Formula, System, Functional, Remark, Result
amorphous InGaO_x (In/Ga = 1/2), "Ga atom (bonded to 5 O; 3.95 Å from the defect) at interstitial H (charge -1; as H on metal; nearest metals In at 1.8 Å, In at 2.0 Å, Ga at 2.7 Å, Ga at 2.9 Å and Ga at 3.0 Å)", r²SCAN, "such values missed their lab check; a learned potential made the glass; usually not the lowest form at this charge; the sign means little, as η is near 1", quadrupole coupling C_Q of ⁷¹Ga 16.1 MHz; field-gradient asymmetry η 0.95
Ga2O3 with an amorphous structure, "Ga atom (bonded to 4 O at 1.84 to 1.89 Å), no defects, quench #5", LAK on r2SCAN geometries, such values missed their lab check; a learned potential made the glass, quadrupole coupling C_Q of ⁷¹Ga -13.6 MHz
amorphous 1:4:1 indium-gallium-zinc oxide, "Ga atom (bonded to 4 O; 3.04 Å from the defect) at interstitial H (charge +1; as a hydroxyl; nearest metals Ga at 2.4 Å, In at 2.7 Å, Ga at 3.0 Å, Zn at 3.1 Å and Ga at 3.4 Å)", HSE06 on r2SCAN geometries, such values missed their lab check; a learned potential made the glass, quadrupole coupling C_Q of ⁷¹Ga -17.2 MHz
amorphous InGaO_x (In/Ga = 2/1), "Ga atom (bonded to 4 O; 3.32 Å from the defect) at interstitial H (charge -1; as a hydroxyl; nearest metals In at 2.4 Å, In at 2.5 Å, In at 2.5 Å, In at 2.9 Å and Ga at 3.2 Å)", r²SCAN, "such values missed their lab check; a learned potential made the glass; it may ionize in a larger cell; metals trap two of the electrons, and in HSE06 such forms are almost never as stable as charge +1; includes a lasting rearrangement of the glass", quadrupole coupling C_Q of ⁷¹Ga 20.6 MHz; field-gradient asymmetry η 0.74
amorphous Ga-Zn oxide (Ga:Zn = 5:1), "Ga atom (bonded to 4 O; 2.88 Å from the defect) at an O vacancy (charge +2; the missing O was bonded to 3 Ga; nearest metals Ga at 2.3 Å, Ga at 2.3 Å, Ga at 2.9 Å, Ga at 3.0 Å and Zn at 3.3 Å)", LAK on r2SCAN geometries, such values missed their lab check; a learned potential made the glass; includes a lasting rearrangement of the glass, quadrupole coupling C_Q of ⁷¹Ga -14.3 MHz
amorphous In-Ga oxide (In:Ga = 1:5), "Ga atom (bonded to 5 O at 1.87 to 2.20 Å), defect-free, quenched sample 8", LAK on r2SCAN geometries, such values missed their lab check; a learned potential made the glass, quadrupole coupling C_Q of ⁷¹Ga -13.9 MHz
amorphous GaZnO_x (Ga/Zn = 1/1), "Ga atom (bonded to 4 O; 3.21 Å from the defect) at an O vacancy holding two H (charge +2; as one H on metal and a hydroxyl; the missing O was bonded to 2 Ga and 1 Zn; nearest metals Ga at 1.8 Å, Zn at 2.2 Å, Ga at 2.9 Å, Zn at 3.1 Å and Ga at 3.2 Å)", LAK on r2SCAN geometries, such values missed their lab check; a learned potential made the glass, quadrupole coupling C_Q of ⁷¹Ga 13.8 MHz
amorphous GaZnO_x (Ga/Zn = 2/1), "Ga atom (with a share of the trapped electrons; neighbours O at 1.90, 1.90 and 1.92 Å; nearest metal Ga at 2.46 Å; 3.9 Å from the defect) at an O vacancy holding one H (charge -1; as H on metal; the missing O was bonded to 2 Ga and 1 Zn; nearest metals Ga at 1.6 Å, Zn at 1.8 Å, Ga at 3.1 Å, Zn at 3.4 Å and Ga at 3.5 Å)", r²SCAN, such values missed their lab check; a learned potential made the glass; metals trap two of the electrons, quadrupole coupling C_Q of ⁷¹Ga 18.5 MHz; field-gradient asymmetry η 0.77
amorphous 1:2:1 indium-gallium-zinc oxide, "Ga atom (bonded to 4 O; 3.25 Å from the defect) at an O vacancy holding two H (charge 0; as two H on metals; the missing O was bonded to 2 Ga and 1 Zn; nearest metals Ga at 1.7 Å, Zn at 2.6 Å, Ga at 2.6 Å, Ga at 3.1 Å and Ga at 3.1 Å)", r²SCAN, such values missed their lab check; a learned potential made the glass; includes a lasting rearrangement of the glass, quadrupole coupling C_Q of ⁷¹Ga 10.8 MHz; field-gradient asymmetry η 0.71
amorphous Ga-Zn oxide (Ga:Zn = 1:2), "Ga atom (bonded to 4 O at 1.84 to 1.88 Å), defect-free, quenched sample 4", r2SCAN with semicore states, such values missed their lab check; a learned potential made the glass, quadrupole coupling C_Q of ⁷¹Ga -19.1 MHz
amorphous 2:3:1 indium-gallium-zinc oxide, "Ga atom (bonded to 5 O at 1.83 to 2.06 Å), no defects, quench #6", r2SCAN with semicore states, such values missed their lab check; a learned potential made the glass, quadrupole coupling C_Q of ⁷¹Ga -7.1 MHz